Calculations on boron trapped by the nitrogen vacancy in V2N (divanadium nitride) in P-31m, trigonal (ground-state N site, CN of B = 6 V, including the cost of creating the vacancy, B from α-rh. B, removed N to its elemental standard state) with r2SCAN meta-GGA (remark: not checked against measurements) yield an E_sol (no ZPE) of 2.17 eV.
Calculations on an additional zinc atom in the amorphous La2Si2O7 matrix (charge state +2, E_F at midgap, averaged over the lowest-energy site of each cell) with PBEsol on r2SCAN geometries (remark: not checked against measurements; a learned potential made the glass) yield an incorporation energy with respect to bulk Zn of -0.42 eV and a formation energy with μ_Zn set to the energy of an isolated Zn atom of -2.00 eV.
With r2SCAN+rVV10, we obtain for one H2O molecule in As2Se3 glass (min.-energy site, 1 cell, d(center–nearest atom) = 2.77 Å in pristine glass, min. contact d(H···Se) = 2.38 Å) (remark: not checked against measurements; a learned potential made the glass) an E_sol (vs. free gas, < 0 if bound) of -0.60 eV and a ZPE correction to E_sol of 0.06 eV.
Calculations on a Fe_Ti center in TiC (titanium carbide) in Fm-3m, cubic with RPBE on r2SCAN geometries (remark: not checked against measurements) yield a heat of solution of iron (references: bulk Fe and bulk Ti) of 3.45 eV.
With optB86b-vdW on r2SCAN geometries, we obtain for interstitial Cd in Nb2N in P-31m (remark: not checked against measurements) a heat of solution of Cd from bulk cadmium of 7.25 eV.
With optB86b-vdW on r2SCAN geometries, we obtain for Pt on Nb's site in NbN in P-6m2 (rich limits set by the pure elements or spontaneous vacancies, ignoring other compounds) (remark: not checked against measurements) a defect formation energy of dissolved Pt, Nb-rich chemical potentials, bulk Pt reference of 4.56 eV and a defect formation energy of dissolved Pt, N-rich chemical potentials, bulk Pt reference of 1.89 eV.
With r2SCAN+rVV10, we obtain for one triplet O2 molecule in Nb2O5 glass (min.-energy site, 1 cell, d(center–nearest atom) = 2.83 Å in pristine glass, min. contact d(O···Nb) = 2.82 Å) (remark: not checked against measurements; a learned potential made the glass; the search can miss sites where the gas takes an electron or reacts) an E_sol (vs. free gas, < 0 if bound) of -0.40 eV and a ZPE correction to E_sol of 0.03 eV.
Calculations on an Y_Ta center in TaSi2 (tantalum disilicide) in P6_222, hexagonal (chemical-potential range limited by precipitation of the pure elements or by vacancies forming spontaneously, without other compounds as competing phases) with r2SCAN meta-GGA (remark: not checked against measurements) yield a defect formation energy of dissolved Y, Ta-rich chemical potentials, bulk Y reference of 1.66 eV and a defect formation energy of dissolved Y, Si-rich chemical potentials, bulk Y reference of 0.28 eV.
With optB86b-vdW on r2SCAN geometries, we obtain for a Re_Si center in IrSi (iridium monosilicide) in Pnma, orthorhombic (chemical-potential range limited by precipitation of the pure elements or by vacancies forming spontaneously, without other compounds as competing phases) (remark: not checked against measurements) a defect formation energy of dissolved Re, Ir-rich chemical potentials, bulk Re reference of 1.67 eV and a defect formation energy of dissolved Re, Si-rich chemical potentials, bulk Re reference of 2.96 eV.
With r2SCAN meta-GGA, we obtain for a Ga_Nb center in NbSi2 (niobium disilicide) in P6_222, hexagonal (chemical-potential range limited by precipitation of the pure elements or by vacancies forming spontaneously, without other compounds as competing phases) (remark: not checked against measurements) a defect formation energy of dissolved Ga, Nb-rich chemical potentials, bulk Ga reference of 4.48 eV and a defect formation energy of dissolved Ga, Si-rich chemical potentials, bulk Ga reference of 2.88 eV.
With RPBE on r2SCAN geometries, we obtain for a Ti_Ta center in Ta4N3 in I4/mmm, tetragonal (ordered-vacancy NaCl-type structure, most stable of the symmetry-inequivalent sites) (remark: not checked against measurements) a heat of solution of titanium (references: bulk Ti and bulk Ta) of -1.40 eV.
With r2SCAN meta-GGA, we obtain for a K_Si center in TiSi2 (titanium disilicide) in Fddd, orthorhombic (remark: not checked against measurements) a heat of solution of potassium (references: bulk K and bulk Si) of 5.49 eV.
With RPBE on r2SCAN geometries, we obtain for Ca on Si's site in Ti5Si3 in P63/mcm (remark: not checked against measurements) a heat of solution of calcium (references: bulk Ca and bulk Si) of 6.03 eV.
With PBEsol on rescaled r2SCAN geometries, we obtain for nitrogen trapped by the aluminum vacancy in Ni3Al (trinickel aluminide) in Pm-3m, cubic (N coordinated by 5 Ni, one Ni_Al antisite, vacancy formation included, N from NH3 releasing H2, removed Al referenced to elemental Al) (remark: not checked against measurements; run without spin, though r2SCAN would give the crystal moments) an E_sol (no ZPE) of 4.05 eV and an E_sol incl. r2SCAN ZPE of 3.66 eV.
With PBEsol on r2SCAN geometries, we obtain for a Mn_B center in ZrB2 (zirconium diboride) in P6/mmm, hexagonal (remark: not checked against measurements; may not be converged with the cell's size) a heat of solution of manganese (references: bulk Mn and bulk B) of 4.94 eV.
Calculations on a Fe_Si center in TiSi (titanium monosilicide) in Pnma, orthorhombic with optB86b-vdW on r2SCAN geometries (remark: not checked against measurements) yield a heat of solution of iron (references: bulk Fe and bulk Si) of 1.50 eV.
With rev-vdW-DF2 on r2SCAN+rVV10 geometries, we obtain for one Ar atom in MgSiO3 glass (min.-energy site, 1 cell, d(center–nearest atom) = 2.27 Å in pristine glass, min. contact d(Ar···O) = 2.66 Å) (remark: not checked against measurements; a learned potential made the glass) an E_sol (vs. free gas, < 0 if bound) of 0.87 eV.
Calculations on a P_i center in Co (cobalt) in P6_3/mmc, hexagonal (ferromagnetic, lowest-energy site, P coordinated by 8 Co, referenced to PH3 with H2 released) with RPBE (remark: not checked against measurements) yield an E_sol (no ZPE) of 1.96 eV and a dissolution energy including zero-point vibrational energy of 1.81 eV.
With PBEsol on r2SCAN geometries, we obtain for a Re_i center in Ta4N5 in I4/m, tetragonal (remark: not checked against measurements) a heat of solution of Re from bulk rhenium of 3.31 eV.
Calculations on a Ge_i center in TaB2 (tantalum diboride) in P6/mmm, hexagonal with RPBE on r2SCAN geometries (remark: not checked against measurements; it pushes an atom of B off its site) yield a heat of solution of Ge from bulk germanium of 9.49 eV.
With PBEsol on r2SCAN geometries, we obtain for a Sn_Ti center in TiN (titanium nitride) in Fm-3m, cubic (chemical-potential range limited by precipitation of the pure elements or by vacancies forming spontaneously, without other compounds as competing phases) (remark: not checked against measurements) a defect formation energy of dissolved Sn, Ti-rich chemical potentials, bulk Sn reference of 5.82 eV and a defect formation energy of dissolved Sn, N-rich chemical potentials, bulk Sn reference of 3.28 eV.
Calculations on an added silver atom in amorphous SiOₓ at x = 1.5 (charge state -1, E_F at midgap, averaged over the lowest-energy site of each cell) with PBEsol on r2SCAN geometries (remark: not checked against measurements; the glass is a bond-switching model) yield an incorporation energy with respect to bulk Ag of 2.65 eV and a formation energy with μ_Ag set to the energy of an isolated Ag atom of -0.44 eV.
With DD-PBE0 on r2SCAN geometries, we obtain for an extra Ti atom in amorphous Al3O3N (charge +3, Fermi level at mid-gap, mean over cells' lowest sites) (remark: not checked against measurements; a learned potential made the glass; the glass settled further in some cells) a formation energy with μ_Ti set to the energy of an isolated Ti atom of -5.34 eV.
Calculations on an additional silver atom in the amorphous Ni50Zr50 matrix (starting positions at the largest voids, after relaxation, mean over sites) with PBEsol on r2SCAN geometries (remark: not checked against measurements; a learned potential made the glass) yield an incorporation energy with respect to bulk Ag of 0.39 eV and a saddle-point solution energy of the lowest-barrier hop vs. bulk Ag of 1.66 eV.